DFT results

Q: What does LAK give for S_Br in Mg4AsBr3Cl2 [No. 157] (site fraction 1/9)?
A: The calculated occupied-unoccupied gap is 1.502 eV.

Task: estimate the DFT-LDA result for BN [No. 187].
Answer: m_e* 0.84 m_e

Task: estimate the r2SCAN+rVV10 result for a two-dimensional structure of SiH [No. 164] (2-layer-thick film).
Answer: valence band maximum below the vacuum level 5.29 eV

Q: What does PET-OMAD-S (machine-learned potential) give for a (110) slab of Sc3InN4 [No. 123] (9.1 Å thin film)?
A: The specific surface energy is 1.16 J/m^2.

Q: What does PET-OMat-S (machine-learned potential) give for Li2TaNbO6 [No. 146]?
A: The volume per atom is 10.9 A^3/atom.

Task: estimate the DFT (PBEsol) result for a (0001) slab of Sr3CrN3 [No. 176] (10.5 Å thin film) (remark: doubtful: it includes the strain energy of another functional's geometry).
Answer: specific surface energy 0.71 J/m^2

Task: estimate the MACE-MPA-0+D3(BJ) (machine-learned potential) result for BiSbI6 [No. 146].
Answer: wavenumber of the lowest-lying optical phonon at the Brillouin zone centre (negative if imaginary) 35.30 1/cm

Task: estimate the DFT (PBE) result for Br_Se in Sn2SSe [No. 166] (site fraction 1/7) (remark: doubtful).
Answer: substitution energy 0.05 eV

Task: estimate the HSE06@PBE result for the (010) surface of SnGeSiN4 [P21/m] (6.2 Å film).
Answer: EA 4.88 eV

Q: What does r2SCAN meta-GGA give for MgV2O6 [No. 12]?
A: The calculated widest band gap in the vicinity of the Fermi level is 2.677 eV and the calculated occupied-unoccupied gap is 2.677 eV.

Q: What does DFT (PBE) give for a (110) slab of YScN2 [No. 123] (11.8 Å thin film)?
A: The EA is 3.11 eV.

Q: What does MACE-MPA-0 (machine-learned potential) give for P substituting for Ge (site 3 of 3) in SnSi4C2Ge3 [Cm] (1 in 9)?
A: The substitution energy is -0.71 eV.

Q: What does r2SCAN meta-GGA give for Va_Sc^{0} (site 2 of 2) in InGaSc2N4 [No. 156] (32-site supercell)?
A: The calculated widest band gap in the vicinity of the Fermi level is 0.425 eV and the calculated occupied-unoccupied gap is 0.425 eV.

Q: What does DFT-LDA give for HfPbGeSiO8 [P-1]?
A: The directional harmonic mean hole mass ⟨1/m_h*⟩⁻¹ is 1.614 m_e and the Hf2GeSiO8–Pb2GeSiO8 mixing energy (C2/m endmembers as reference) is 6.135 meV per atom.

Task: estimate the HSE06@PBE result for a two-dimensional structure of PtS2.
Answer: calculated electronic band gap 2.61 eV

Q: What does DFT (PBE) give for a (100) slab of Ga2AlSb3 [No. 44] (8.8 Å thin film)?
A: The ⟨d_NN⟩ is 2.681 Å, the z_max − z_min of the slab's atomic positions is 7.236 Å and the shortest nearest-neighbor distance is 2.668 Å.